Within transition-state theory on rev-vdW-DF2//r2SCAN+rVV10, HfCl4 adsorbed on SiO2 (amorphous, Si-CH3 surface density 4.1/nm²) (1.45 nm² periodic slab, gas held at 10 Pa) (remark: not checked against measurements; one patch of a glass that a learned potential made; the slab may have a lower form) is found to have a log10 of the equilibrium fractional coverage by the intact molecule at 250 °C, ignoring reactions of -6.4.